| compound | space group | case | functional | net moment [μB per atom] |
|---|---|---|---|---|
| (001)-oriented Co2Cu2Al surface | I4/mmm, #139 | 21.3 Å film | DFT-PBEsol | 0.27 |
| CrCo5Ga4 | P4/mmm | - | optB86b-vdW | 0.36 |
| Fe5Co2Pt2Ni | P4mm, #99 | - | DFT-PBEsol | 1.85 |
| (100)-oriented Co3Pt4Ni surface | I4/mmm, #139 | 5.7 Å film | DFT-r2SCAN | 1.16 |